Computed values

DFT-r2SCAN gives Ru (space group P63/mmc) (in shear on (11-20) along [0001], other stresses relaxed) a lowest phonon frequency on a small supercell's q-grid at shear strain γ = 7% (zone-center acoustic modes omitted, negative for an unstable mode) of 3.23 THz and a lowest phonon frequency on a small supercell's q-grid at shear strain γ = 10.5% (zone-center acoustic modes omitted, negative for an unstable mode) of 0.44 THz.
DFT-r2SCAN predicts that zirconium carbide (space group Fm-3m, #225) ((110)[1-10] shear loading, all other σ<sub>ij</sub> = 0) (remark: past the first instability in r2SCAN) has a lowest phonon frequency on a small supercell's q-grid at shear strain γ = 14% (zone-center acoustic modes omitted, negative for an unstable mode) of -4.05 THz and a lowest phonon frequency on a small supercell's q-grid at shear strain γ = 24.5% (zone-center acoustic modes omitted, negative for an unstable mode) of -7.40 THz.
DFT-r2SCAN predicts that silicon nitride (space group P31c, #159) (α-Si<sub>3</sub>N<sub>4</sub>-type, shear plane (0001), shear direction [-12-10], stress-free in all other components) (remark: the indices depend on the axes' setting, which may be turned 180° about c from the usual one) has a frequency of the softest zone-centre optical mode under 29.8% shear strain (negative values denote imaginary modes) of 4.92 THz.